Simulation summary

Co on Al's site in α-Al2O3 (R-3c) (net spin 0 μB at charge 0 and 1 μB at charge -1, in a metastable form at charge -1) was studied in DD-r²SCAN (remark: a lower electronic state was found), where its configuration-coordinate difference ΔQ between the q = 0 and q = -1 equilibrium geometries equals 1.63 amu^½ Å and its ΔR_max between charge states 0 and -1 equals 0.14 Å.
An interstitial manganese atom complexed with a substitutional gold dopant in Si (spin-polarized, total moment 3 μB at charge state +1 and 4 μB at charge state 0) was studied in r2SCAN (remark: may be a broken-symmetry spin state), where its configuration-coordinate difference ΔQ between the q = +1 and q = 0 equilibrium geometries equals 1.41 amu^½ Å and its ΔR_max between charge states +1 and 0 equals 0.07 Å.
Within HSE06, a vacant silicon site complexed with carbon-site boron in 4H-SiC (P6₃mc) (hexagonal (h) Si site and quasicubic (k) C site, spin moment 1 μB (q = 0) and 2 μB (q = -1), metastable at q = 0) (remark: the same atoms are lower as another defect; may be a broken-symmetry spin state) is found to have a configuration-coordinate difference ΔQ between the q = 0 and q = -1 equilibrium geometries of 0.90 amu^½ Å and a ΔR_max between charge states 0 and -1 of 0.17 Å.
B on Ga's site next to Li on Ga's site in wurtzite GaN (P63mc) (net spin 1 μB at charge +1 and 0 μB at charge 0, in a metastable form at charge +1) was studied in HSE06 (remark: the same atoms are lower as another defect), where its configuration-coordinate difference ΔQ between the q = +1 and q = 0 equilibrium geometries equals 1.76 amu^½ Å and its ΔR_max between charge states +1 and 0 equals 0.20 Å.
Silicon-site germanium complexed with silicon-site boron in quartz (SiO₂) (P3₂21) (spin magnetic moments of 1 and 0 μB in charge states -2 and -3, respectively, metastable in charge state -3) was studied in HISS (remark: one charge is never the lowest (negative U); the pair isn't bound at some charges; an unsure charge correction), where its configuration-coordinate difference ΔQ between the q = -2 and q = -3 equilibrium geometries equals 4.70 amu^½ Å and its ΔR_max between charge states -2 and -3 equals 0.73 Å.
Within r2SCAN, hafnium-site tantalum complexed with hafnium-site barium in monoclinic HfO₂ (P2₁/c) (spin-polarized, total moment 0 μB at charge state -1 and 1 μB at charge state -2) is found to have a configuration-coordinate difference ΔQ between the q = -1 and q = -2 equilibrium geometries of 2.26 amu^½ Å and a ΔR_max between charge states -1 and -2 of 0.23 Å.
interstitial H near the β-Ga₂O₃(2̄01)/a-Al₂O₃ interface (5.0 Å into the β-Ga2O3 from interface 2, bonded to 1 O at charge +1, bonded to 2 Ga at charge -1) was studied in HSE06 (remark: one site in one model; one charge is only metastable; this method missed its lab check; includes rebonding), where its configuration-coordinate difference ΔQ between the +1 and -1 charge states equals 6.1 amu^½ Å.
The nitrogen–vacancy centre in C (Fd3̄m) (spin-polarized, total moment 2 μB at charge state -1 and 1 μB at charge state -2) was studied in HSE06, where its configuration-coordinate difference ΔQ between the q = -1 and q = -2 equilibrium geometries equals 0.39 amu^½ Å and its ΔR_max between charge states -1 and -2 equals 0.04 Å.
Zirconium-site silver in monoclinic ZrO₂ (spin-polarized, total moment 1 μB at charge state 0 and 0 μB at charge state -1) was studied in HSE06 (remark: one charge is never the lowest (negative U); the same atoms are lower as another defect), where its configuration-coordinate difference ΔQ between the q = 0 and q = -1 equilibrium geometries equals 2.77 amu^½ Å and its ΔR_max between charge states 0 and -1 equals 0.21 Å.
Indium-site cobalt in c-In₂O₃ (6-coordinate In site, mean In–O bond length 2.18 Å, spin-only moments 4 μB (charge 0) and 3 μB (charge -1)) was studied in r2SCAN (remark: the spin is unsure; a lower electronic state was found; one charge would lose its carrier to a band), where its configuration-coordinate difference ΔQ between the q = 0 and q = -1 equilibrium geometries equals 1.28 amu^½ Å and its ΔR_max between charge states 0 and -1 equals 0.12 Å.
Within r2SCAN, zinc-site technetium in ZnO (spin-polarized, total moment 2 μB at charge state +3 and 1 μB at charge state +2) (remark: the spin is unsure) is found to have a configuration-coordinate difference ΔQ between the q = +3 and q = +2 equilibrium geometries of 2.08 amu^½ Å and a ΔR_max between charge states +3 and +2 of 0.10 Å.
Within HSE06, tin-site mercury in rutile SnO₂ (spin-polarized, total moment 2 μB at charge state 0 and 1 μB at charge state -1) is found to have a configuration-coordinate difference ΔQ between the q = 0 and q = -1 equilibrium geometries of 1.55 amu^½ Å and a ΔR_max between charge states 0 and -1 of 0.15 Å.
An interstitial nitrogen atom in ordered Hf₀.₅Zr₀.₅O₂ (Pc) (spin-polarized, total moment 0 μB at charge state -1 and 1 μB at charge state -2) was studied in HSE06 (remark: one charge is never the lowest (negative U)), where its configuration-coordinate difference ΔQ between the q = -1 and q = -2 equilibrium geometries equals 3.47 amu^½ Å and its ΔR_max between charge states -1 and -2 equals 0.41 Å.
A vacant gallium site complexed with oxygen-site sulfur in β-Ga₂O₃ (C2/m) (Ga site: 4-fold O coordination, mean distance 1.84 Å, O site: 3-fold Ga coordination, mean distance 1.91 Å, net moment 1 μB (q = -2) and 0 μB (q = -3)) was studied in HISS (remark: one charge is never the lowest (negative U)), where its configuration-coordinate difference ΔQ between the q = -2 and q = -3 equilibrium geometries equals 2.38 amu^½ Å and its ΔR_max between charge states -2 and -3 equals 0.19 Å.
Within DD-r²SCAN, Si on Ge's site next to a vacancy of Ge in diamond-cubic Ge (Fd-3m) (net spin 0 μB at charge 0 and 1 μB at charge -1, in a metastable form at charge -1) (remark: the spin is unsure; the pair isn't bound at some charges; depends on the cell's size) is found to have a configuration-coordinate difference ΔQ between the q = 0 and q = -1 equilibrium geometries of 1.66 amu^½ Å and a ΔR_max between charge states 0 and -1 of 0.08 Å.
Oxygen-site fluorine in cubic Y₂O₃ (spin-polarized, total moment 0 μB at charge state +1 and 1 μB at charge state 0) was studied in HISS, where its configuration-coordinate difference ΔQ between the q = +1 and q = 0 equilibrium geometries equals 2.94 amu^½ Å and its ΔR_max between charge states +1 and 0 equals 0.18 Å.